orthorhombic TiNiGeSi [Pmn2₁], (100)-oriented surface, thickness t = 3.8 Å | r²SCAN | mean nearest-neighbour (NN) spacing 2.403 Å | film thickness measured between the outermost atomic centers 2.426 Å | minimum interatomic distance 2.322 Å
GaN, thin (110)-oriented layer, roughly 8 Å in thickness, outermost Ga sites occupied by Al | DFT-LDA | mean nearest-neighbour (NN) spacing 1.858 Å | thickness between the outermost atoms 6.220 Å | nearest-neighbour distance from a substitution site to the rest of the slab 1.785 Å
orthorhombic Ge₂SSe [Pmc2₁], nanosheet, 4-layer-thick film | rev-vdW-DF2 | mean nearest-neighbour (NN) spacing 2.488 Å | thickness between the outermost atoms 18.80 Å | average layer spacing d_avg 5.390 Å
tetragonal Zr₂N [P4₂/mnm], (100)-oriented surface, thickness t = 8.1 Å | GGA-PBEsol | mean nearest-neighbour (NN) spacing 2.210 Å | film thickness measured between the outermost atomic centers 6.918 Å | minimum interatomic distance 2.123 Å
monoclinic AlTaO₄ [C2/m], (001)-oriented surface, thickness t = 6.1 Å | GGA-PBEsol | mean nearest-neighbour (NN) spacing 1.864 Å | film thickness measured between the outermost atomic centers 4.599 Å | minimum interatomic distance 1.795 Å
PtAu [P4/mmm], (110) surface, 12.1 Å film | GGA-PBE | mean nearest-neighbour (NN) spacing 2.821 Å | film thickness measured between the outermost atomic centers 10.24 Å | minimum interatomic distance 2.761 Å
LaNi2Ge2 [I4/mmm], (100) surface, 8.3 Å film | GGA-PBEsol | mean nearest-neighbour (NN) spacing 2.449 Å | film thickness measured between the outermost atomic centers 6.601 Å | minimum interatomic distance 2.314 Å
tetragonal RbInTe₂ [I4/mcm], (101)-oriented surface, thickness t = 5.6 Å | r²SCAN | mean nearest-neighbour (NN) spacing 3.053 Å | film thickness measured between the outermost atomic centers 3.890 Å | minimum interatomic distance 2.812 Å